Simulation summary

At the PET-MAD-S 1.6 (machine-learned potential) level, Al4AsAu3Ba2 (P-4m2, #115) shows a min. optical phonon freq. at Γ (imag. as negative) of 52.62 cm^-1.